Computed values

We ran DFT-HSE06 on NaSi6 [Cmcm] and found that its cell volume per atom is 18.9 Å3/atom.
When Ba2Sr3Pd [Immm] is calculated with DFT-PBEsol, the bulk modulus is 14 GPa.
We ran MACE-MPA-0+D3(BJ) (machine-learned potential) on a bromine atom occupying an iodine lattice site (3-fold site) in PtPbBi6I12 [R-3] (1 out of 24) and found that its ΔE_sub is -0.26 eV.
When a chromium atom occupying a vanadium lattice site (site 1 of 2) in ordered WVS3.5Se0.5 [P1] (1 out of 4) is calculated with rVV10, the density of states within about 0.4 eV of the Fermi energy is 0.367 states/eV per atom, the degree of spin polarisation around EF is -21.77 %, the total spin magnetic moment of the cell is 0.699 μB and the maximum site-projected spin moment is 1.317 μB.
When a sheet of CdMn2Br6 [P-31m] (1 layer) is calculated with HISS, the EA is 2.97 eV.
We ran DFT-HSE06 on a neutral Sn-on-Si antisite (site 5 of 7) in Si7Ge4Sn3 [Cm] (42-atom cell, from the pure elements) (remark: doubtful: it includes the strain energy of another functional's geometry) and found that its ΔEf is 0.33 eV.
We ran DFT-HSE06 on Ga3AlNP3 [Pmm2] and found that its calculated max. energy gap near EF is 1.502 eV and its calculated gap between the highest occupied and lowest unoccupied levels is 1.502 eV.
When BaEr2NiO5 (100) [Immm] (thickness t = 3.7 Å) is calculated with DFT-r2SCAN, the surface energy γ is 1.14 J/m^2.